a free-standing (10-10) film of 6 cation layers cut from wurtzite (P63mc) AlN, 3×2 cell, bare, doped with 1 Y for Al per 92 Å² cell, dopants in the outermost cation layer | r2SCAN+rVV10 (remark: not checked against measurements) | mean change on doping in the bond vectors of cation layer 1 (counted from the face near the dopants): 0.10 Å | mean change on doping in the bond vectors of cation layer 2 (counted from the face near the dopants): 0.02 Å | mean change on doping in the bond vectors of cation layer 3 (counted from the face near the dopants): 0.00 Å | mean change on doping in the bond vectors of cation layer 4 (counted from the face near the dopants): 0.00 Å | mean change on doping in the bond vectors of cation layer 5 (counted from the face near the dopants): 0.00 Å | mean change on doping in the bond vectors of cation layer 6 (counted from the face near the dopants): 0.00 Å
free-standing (-111) slab of monoclinic (P21/c) Hf0.5Zr0.5O2 with 6 cation layers, Hf and Zr in alternate planes, bare, doped with 2 In for Hf and 1 O vacancy per 44 Å² cell, dopants in the second cation layer | r2SCAN+rVV10 (remark: not checked against measurements; includes a move of the O vacancy to the surface) | mean change on doping in the bond vectors of cation layer 1 (counted from the face near the dopants): 0.81 Å | mean change on doping in the bond vectors of cation layer 2 (counted from the face near the dopants): 0.37 Å | mean change on doping in the bond vectors of cation layer 3 (counted from the face near the dopants): 0.16 Å | mean change on doping in the bond vectors of cation layer 4 (counted from the face near the dopants): 0.08 Å | mean change on doping in the bond vectors of cation layer 5 (counted from the face near the dopants): 0.04 Å | mean change on doping in the bond vectors of cation layer 6 (counted from the face near the dopants): 0.02 Å
freestanding HfO2 membrane with (111) faces and 6 cation layers, derived from the polar oIII polymorph (Pca2_1), polar axis c, with 1 × (OH⁻ added on the positive face and H⁺ added on the negative face), doped with 2 N for O and 1 O vacancy per 45 Å² cell, dopants in the middle layers | r2SCAN+rVV10 (remark: not checked against measurements; the doped film is only metastable) | mean change on doping in the bond vectors of cation layer 1 (counted from the polarization's positive face): 0.03 Å | mean change on doping in the bond vectors of cation layer 2 (counted from the polarization's positive face): 0.13 Å | mean change on doping in the bond vectors of cation layer 3 (counted from the polarization's positive face): 0.59 Å | mean change on doping in the bond vectors of cation layer 4 (counted from the polarization's positive face): 0.31 Å | mean change on doping in the bond vectors of cation layer 5 (counted from the polarization's positive face): 0.06 Å | mean change on doping in the bond vectors of cation layer 6 (counted from the polarization's positive face): 0.01 Å
free-standing (001) slab of monoclinic (P21/c) HfO2 with 6 cation layers, 2×1 cell, bare, doped with 1 Nb for Hf and 1 N for O per 53 Å² cell, dopants in the middle layers | r2SCAN+rVV10 (remark: not checked against measurements) | mean change on doping in the bond vectors of cation layer 1 (counted from the surface, mean of both faces): 0.01 Å | mean change on doping in the bond vectors of cation layer 2 (counted from the surface, mean of both faces): 0.02 Å | mean change on doping in the bond vectors of cation layer 3 (counted from the surface, mean of both faces): 0.06 Å